Simulation summary

2H-molybdenum disulfide (P6_3/mmc), O atom occupying a S lattice site adjacent to a F atom occupying a S lattice site, 2H polytype, at the measured lattice, charge 0, Cs symmetry, local vibrational mode: the 3rd highest of 4 | GGA-PBEsol | vibrational frequency in the harmonic approximation 499 1/cm
(10-14) MnCl2, reaction Mn* + 2 Cl* + 2 iPrOH(g) → Mn vacancy + Mn(OiPr)2(g) + 2 HCl(g) at a top Mn atom (originally bonded to 5 Cl), 1.58 nm² cell | RPBE//r2SCAN+rVV10 (remark: r2SCAN+rVV10 missed its lab check on which materials etch) | total reaction energy per atom removed 2.78 eV
excess oxygen atom in a-Ni50Ta50, in one cell, at the most stable site, with nearby atoms Ta 2.06, Ta 2.10, Ta 2.18, Ta 2.20, Ta 2.31 Å away, without zero-point energy | r²SCAN (remark: not checked against measurements; the glass itself settled at a site, which makes this unsure; a most stable site has a host atom moved to another place, and a lower one may have been missed; a learned potential made the glass) | lowest site solution energy per atom referenced to gaseous O2 in its triplet state -4.18 eV
hydroxylated monoclinic HfO2(-111) slab carrying 2.3 bridging and 2.3 terminal OH groups per square nanometer, band of the skeletal bend at CH bonded to two C (mixed with the C-C stretch of CH bonded to two C; C-N stretch of NH bonded to C and Hf; the highest in wavenumber of 3 such; one mode per cell) at the reacting site after the step OH* + aniline → NHPh* + H2O, 1.3 nm² cell | GGA-PBEsol (remark: such values missed their lab check in r2SCAN+rVV10; the product may have lower forms) | vibrational frequency in the harmonic approximation 842 1/cm
Re diffusion along the coincidence interface of Rh(111) with Al-terminated α-Al2O3(0001), matched at 3:1 surface cells, rotated by 30°, Al2O3 strained by -2.2% and -2.2% | GGA-PBEsol (remark: the same calculation in r2SCAN missed its lab check; an idealized interface; not relaxed in its magnetic state; the cell's two interfaces act on each other across the thin layer) | segregation energy relative to the most stable site in bulk Rh (negative = favourable) -0.25 eV
Ni atom inserted into amorphous GeSe, charge +1, Fermi level at mid-gap, mean over cells' lowest sites | r²SCAN (remark: not checked against measurements; a learned potential made the glass; charge or spin leaves the guest in some cells) | E_sol (ref. bulk Ni) -0.21 eV | solution energy relative to a free Ni atom -4.80 eV
bixbyite indium oxide, interstitial F adjacent to a Zn atom occupying an In lattice site, charge -1, spin 1/2, on the In site with 6 O at a mean 2.18 Å, about C1 symmetry, nucleus: In with 6 O at 2.13 to 2.27 Å, 2.27 Å from the atom with the most spin | PBEsol on HSE06 geometries (remark: the isotropic part lacks core polarization) | A_iso(¹¹⁵In) -85.9 MHz | anisotropic ¹¹⁵In hyperfine interaction constant b (A∥ = a + 2b) -2.01 MHz
shorted MIM capacitor with a wurtzite Al0.67Sc0.33N(0001) dielectric and Pt(111) electrodes, 8 cation planes thick, ordered alloy with zigzag chains of the rarer cation, fcc Pt strained to fit the film, single domain, with 1/3 F added for each outermost cation at its top interface, polarized toward the top interface, planes counted from the interface that the polarization points away from | r2SCAN+rVV10 (remark: not checked against measurements) | polar cation–anion off-centring along the film normal in cation layer 1 0.41 Å | polar cation–anion off-centring along the film normal in cation layer 2 0.48 Å | polar cation–anion off-centring along the film normal in cation layer 3 0.47 Å | polar cation–anion off-centring along the film normal in cation layer 4 0.47 Å | polar cation–anion off-centring along the film normal in cation layer 5 0.48 Å | polar cation–anion off-centring along the film normal in cation layer 6 0.47 Å
gas-phase reaction Al(CH3)I2 → Al(CH3)I + I | a collision-limit estimate on r2SCAN-D4//PBE0-D3(BJ) with Lindemann falloff (remark: not checked against measurements) | upper-limit log10 k (k in s⁻¹) at 300 °C with 100 Pa of N2 as bath gas -13.5
3C-silicon carbide, S atom occupying a C lattice site, charge +1, 1 unpaired electron, no free-carrier scattering, 1e20 defects/cm³ | r2SCAN + T-matrix and Boltzmann transport (remark: this method missed its lab check on dopants that give free carriers; the defect's scattering is probably a little low; leaves out scattering by the defect's spin or reorientation; may not be converged in the phonon mesh; sensitive to a small gap between the defect's levels) | lattice contribution to the thermal conductivity at 200 K 491 W/(m·K) | lattice contribution to the thermal conductivity at 400 K 224 W/(m·K) | lattice contribution to the thermal conductivity at 600 K 150 W/(m·K)
CoSi (P213), free-standing 0.66 nm thick (100) film, 12 atomic layers, both faces Co/Si-terminated and cut 0.87 Å above the next Co/Si layer, with 5.2 Cl atoms/nm² adsorbed in an ordered layer on the top face, 300 K, current along the less conductive in-plane <100> axis | PBEsol on rescaled r2SCAN geometries (remark: not checked against measurements; a lower magnetic state may have been missed; functionals differ widely on its moments) | ballistic conductance normalised to width 2.81 G₀/nm | conductance per unit cross-section in the ballistic limit 0.331 ×10¹⁵ S/m² | ballistic conductance per area normalized to the bulk value 4.37 | conductivity relative to bulk at the same constant relaxation time 3.02 | percentage of ballistic conductance carried by majority-spin electrons 48 % | ballistic conductance normalised by that of the bare film for the same transport direction 0.817
amorphous In-Ga oxide (In:Ga = 2:1), O atom (bonded to 2 In and 1 Ga; 2.97 Å from the defect) at an O vacancy holding two H (charge +2; as one H on metal and a hydroxyl; the missing O was bonded to 2 In and 1 Ga; nearest metals Ga at 1.9 Å, In at 2.2 Å, In at 2.2 Å, In at 3.4 Å and In at 3.7 Å) | r²SCAN (remark: such values missed their lab check; a learned potential made the glass) | ¹⁷O quadrupolar coupling constant C_Q -6.29 MHz | EFG tensor asymmetry 0.73
lone niobium atom on a free-standing one-layer 1T-ZrS2 membrane with two S vacancies, one in each face and as near each other as possible, at the transition state for passing through | r2SCAN+rVV10 (remark: the spin state depends on the k-mesh) | μ_Nb (Hirshfeld) 1.99 Bohr magnetons | total magnetic moment 1 Bohr magnetons
ordered Hf0.5Zr0.5O2 (Pc), W atom occupying a Hf lattice site adjacent to an Al atom occupying a Zr lattice site, polar orthorhombic phase, Hf and Zr in alternate (001) planes, charge +1 | r²SCAN (remark: such values missed their lab check) | initial-state O 1s core-level binding energy shift relative to the pristine crystal for an atom 2.8 Å from the defect center 0.26 eV | initial-state O 1s core-level binding energy shift relative to the pristine crystal for an atom 3.2 Å from the defect center 0.24 eV | initial-state O 1s core-level binding energy shift relative to the pristine crystal for an atom 3.3 Å from the defect center -0.13 eV | initial-state O 1s core-level binding energy shift relative to the pristine crystal for an atom 3.7 Å from the defect center -0.10 eV | initial-state O 1s core-level binding energy shift relative to the pristine crystal for an atom 3.8 Å from the defect center 0.96 eV | initial-state O 1s core-level binding-energy shift relative to the perfect crystal (single atom 3.9 Å from the defect center, lower value of the 2 inequivalent sites at that distance) -0.04 eV
reaction Sc(MeCp)3(g) + 1/2 Si2H6(g) → ScSi(s) + 3 cyclo[C(CH2)CHCHCHCH](g) + 3 H2(g) | optB88-vdW//rev-vdW-DF2 (remark: this method missed its lab check, putting depositions too far uphill) | ΔE_el for the reaction 5.42 eV | reaction free energy at 200 °C with each gas at 1 bar 1.98 eV | reaction free energy at 300 °C with each gas at 1 bar 1.38 eV | reaction free energy at 400 °C with each gas at 1 bar 0.78 eV
reaction Ni(iPr-dad)2* → Ni(iPr-dad)* + iPr-dad* on Ni/Si-terminated NiSi(111) precovered with 3.9 CH3 per nm², 1.54 nm² cell, iPr-dad: 1,4-diisopropyl-1,4-diazabutadiene | optB88-vdW//rev-vdW-DF2 (remark: the same calculation in rev-vdW-DF2 missed its lab check on clean surfaces' barriers; the clean surface's value is doubtful; DFT didn't follow the whole path; it binds differently on the clean surface) | change in apparent activation energy relative to the clean surface, both measured from the gas phase 2.21 eV